* adsorbate-free GaN(10-10), neutral Sc atom on Ga's site, 1.32 nm² supercell: r2SCAN+rVV10 Bader charge of the Sc atom (in the top atomic layer) 1.87 e, Bader charge of the Sc atom (in the second atomic layer) 1.89 e, Bader charge of the Sc atom (in the third atomic layer) 1.89 e, Bader charge of the Sc atom (in the fourth atomic layer) 1.90 e, Bader charge of the Sc atom (in the sixth atomic layer) 1.90 e
* Si2ON2 (space group Cmc21), Sc on Si's site: r²SCAN Bader charge of the Sc atom (defect charge -1) 1.97 e, Bader charge of the Sc atom (defect charge -3) 1.89 e
* ScF3(100) surface at its five-coordinated site, top Sc atom (originally bonded to 5 F) carrying 2 HCOO (the surface has 2 F fewer), 1.62 nm² supercell: r2SCAN+rVV10 (remark: a state may be metastable) Bader charge of the Sc atom 2.26 e, total Bader charge of the ligands -1.43 e, outward displacement of the Sc atom 0.05 Å, length of the Sc atom's shortest bond to the surface 1.99 Å, number of the Sc atom's remaining bonds to the surface 4
* 4H-silicon carbide, scandium on the silicon site, substitutional site 2a, coordination number 4 with C ligands, mean bond length at the site 1.88 Å: r²SCAN Bader charge of the Sc atom (defect charge -1) 1.74 e
* adsorbate-free AlN(11-20), reaction Sc (adatom) + Al (top layer) → Sc (top layer) + Al (adatom) (incorporation of an adatom), 1.07 nm² supercell: r2SCAN+rVV10 Bader charge of the Sc atom (as an adatom) 0.87 e
* beta-Ga2O3 (space group C2/m), Sc on Ga's site, on the 4i site with 6 O neighbours at a mean 2.00 Å: r²SCAN Bader charge of the Sc atom (defect charge 0) 2.12 e
* polar orthorhombic zirconia, scandium on the zirconium site: r²SCAN Bader charge of the Sc atom (defect charge +1) 2.11 e, Bader charge of the Sc atom (defect charge -1) 2.14 e
* zincblende GeSi (space group F-43m), scandium on the germanium site: r²SCAN Bader charge of the Sc atom (defect charge 0) 1.48 e, Bader charge of the Sc atom (defect charge -1) 1.56 e
* MgO (magnesium oxide), scandium on the magnesium site: r²SCAN Bader charge of the Sc atom (defect charge +1) 2.05 e
* zircon (ZrSiO4), scandium on the zirconium site: r²SCAN Bader charge of the Sc atom (defect charge +1) 2.18 e, Bader charge of the Sc atom (defect charge -1) 2.20 e
* anatase titanium dioxide, scandium on the titanium site: r²SCAN Bader charge of the Sc atom (defect charge +3) 2.09 e, Bader charge of the Sc atom (defect charge -1) 2.11 e